DFT results

Crystal & Symmetry & Method & Remark & Magnetization M [μB/atom] \\
\hline
rhombohedral TiHfPb2O6 & R3m, rhombohedral & HSE06 & - & 0.0 \\
orthorhombic AuRb & Pnma, orthorhombic & r²SCAN+rVV10 & - & 0.0 \\
tetragonal Rh4LaSi4 & I422, tetragonal & r2SCAN & - & 0.0 \\
triclinic V2TlF7 & P-1, triclinic & r²SCAN+rVV10 & - & 0.0 \\
tetragonal Ni2Lu7B4C7 & I4/mmm, tetragonal & r2SCAN & - & 0.0 \\
rhombohedral FeCa4O5 & R-3m, rhombohedral & r²SCAN+U & the magnetic order is undecided & 0.0 \\
tetragonal SnCaBaS4 & I-4, tetragonal & PBE & - & 0.0 \\
monoclinic VCrNiO5 & C2/c, monoclinic & r2SCAN & - & 0.0 \\